Calculated properties

Nb3SnS6 [P6322], Ta substituting for Nb (site 2 of 2), 1 in 12
functional: MACE-MPA-0 (machine-learned potential)
substitutional energy: -0.01 eV

MgW2O6 [Pmn21], Sr substituting for Mg, 1 in 4
functional: optB88-vdW
remark: doubtful: it includes the strain energy of another functional's geometry
substitutional energy: -1.24 eV

Cu2HgSiSe2Te2 [Fmm2, orthorhombic], point defect In_Hg, site fraction 1/4
functional: DFT-PBEsol
substitutional energy: 0.06 eV

orthorhombic CaTiO3 [Pnma], Sc substituting for Ti, 1 in 8
functional: PET-OMat-S (machine-learned potential)
substitutional energy: 0.97 eV

SnNb2O6 [C2/c], Ta substituting for Nb, 1 in 8
functional: hybrid DFT (HSE06)
substitutional energy: -0.68 eV

Fe4Co2SnSi [P-4m2], Ru substituting for Fe (13-fold site), 1 in 16
functional: OFR2
remark: doubtful: it includes the strain energy of another functional's geometry
substitutional energy: -0.06 eV

PtZn7 [Fm-3m, cubic], point defect Ga_Pt, site fraction 1/4
functional: DFT (r2SCAN)
substitutional energy: 2.02 eV

SrRhNiGa2 [I-4m2, tetragonal], point defect Pt_Rh, site fraction 1/5
functional: PET-OMat-S (machine-learned potential)
substitutional energy: -0.37 eV

ordered Ge0.5Si2.5C [P3m1, trigonal], point defect N_C (next to 4 Si), site fraction 1/8
functional: MS-PBEl
remark: doubtful: it includes the strain energy of another functional's geometry
substitutional energy: 0.25 eV

kesterite-type Cu2ZnGeS4, point defect Ta_Ge, site fraction 1/4
functional: DFT (LDA)
remark: doubtful: it includes the strain energy of another functional's geometry
substitutional energy: -0.35 eV

L12 CrPt3 [Pm-3m], Ca substituting for Cr, 1 in 8
functional: OFR2
remark: doubtful: it includes the strain energy of another functional's geometry
substitutional energy: -0.67 eV

PbClBr [Pnma, orthorhombic], point defect Bi_Pb, site fraction 1/8
functional: r2SCAN+rVV10
remark: doubtful: it relaxed to a cell whose proportions differ from the given one's by over 8%
substitutional energy: 2.19 eV

NiAs-type AlAs, point defect Nb_Al, site fraction 1/36
functional: DFT-PBEsol
remark: doubtful
substitutional energy: 0.12 eV

ordered W0.5Mo4.5Ge3 [C2, monoclinic], vanadium substituting for Mo (6-fold site), site fraction 1/18
functional: DFT-PBEsol
substitutional energy: -0.78 eV

Mo4Cr3 [I4/mmm, tetragonal], point defect Sb_Cr (8-fold site), site fraction 1/15
functional: rMS-RPBEl
remark: doubtful: it includes the strain energy of another functional's geometry
substitutional energy: 0.94 eV

rock-salt TiN [Fm-3m], Re substituting for Ti, 1 in 16
functional: TPSS
remark: doubtful: it includes the strain energy of another functional's geometry
substitutional energy: 4.97 eV

Fe2Si3 [P-3m1, trigonal], point defect Ru_Fe, site fraction 1/18
functional: optB86b-vdW
remark: doubtful: it includes the strain energy of another functional's geometry
substitutional energy: 0.42 eV

Pt5Pd3 [R-3m, rhombohedral], point defect Cu_Pd, site fraction 1/12
functional: MACE-MPA-0 (machine-learned potential)
substitutional energy: -0.34 eV

Ti4GaGeN2 [P-6m2, hexagonal], point defect Sn_Ga, site fraction 1/4
functional: DFT-PBEsol
remark: doubtful
substitutional energy: 0.33 eV

Zr2Pd4ZnAl [P-3m1], Fe substituting for Pd (next to 4 Pd, 3 Zn and 4 Zr), 1 in 16
functional: DFT (r2SCAN)
substitutional energy: 2.09 eV

La2Ni2Ga [C2/c, monoclinic], point defect Cd_Ga, site fraction 1/6
functional: BEEF-vdW
remark: doubtful: it includes the strain energy of another functional's geometry
substitutional energy: 0.79 eV

D022 TaPd3 [I4/mmm, tetragonal], point defect Pt_Pd (site 2 of 2), site fraction 1/27
functional: PET-OMat-S (machine-learned potential)
substitutional energy: -0.44 eV

Mg6ZnAl [C2/m, monoclinic], point defect Sn_Zn, site fraction 1/4
functional: optB88-vdW
remark: doubtful: it includes the strain energy of another functional's geometry
substitutional energy: -0.01 eV

BiAlO3 [P4mm, tetragonal], point defect Ti_Al, site fraction 1/8
functional: SevenNet-l3i5 (machine-learned potential)
substitutional energy: -0.59 eV

orthorhombic perovskite LaVO3, point defect P_O (5-fold site), site fraction 1/24
functional: DFT-PBEsol
remark: not the ground state
substitutional energy: 5.96 eV

Ti2Pt2Pd [P4/mbm], Ni substituting for Pt, 1 in 12
functional: hybrid DFT (HSE06)
substitutional energy: 1.03 eV

Y2Cu2Te [P-6m2, hexagonal], point defect Ni_Cu (site 2 of 2), site fraction 1/12
functional: hybrid DFT (HSE06)
substitutional energy: -0.35 eV

Ta6Ga5 [P6_3/mmc, hexagonal], point defect Cd_Ga (next to 8 Ta), site fraction 1/20
functional: TM
remark: doubtful: it includes the strain energy of another functional's geometry
substitutional energy: 1.93 eV

HfS2, Se substituting for S in a sheet, 1 in 24
functional: DFT (LDA)
remark: doubtful: it includes the strain energy of another functional's geometry
substitutional energy: 0.58 eV

Na3InP2O8 [C2/m], Se substituting for O (site 3 of 3), 1 in 24
functional: optB86b-vdW
remark: doubtful: it includes the strain energy of another functional's geometry
substitutional energy: 4.30 eV

NbWMoS6 [P3m1, trigonal], point defect Se_S (site 1 of 6), site fraction 1/24
functional: r2SCAN+D3(BJ)
substitutional energy: 0.58 eV

Rh7Sn [Fm-3m, cubic], point defect Pb_Sn, site fraction 1/4
functional: hybrid DFT (HSE06)
substitutional energy: 1.46 eV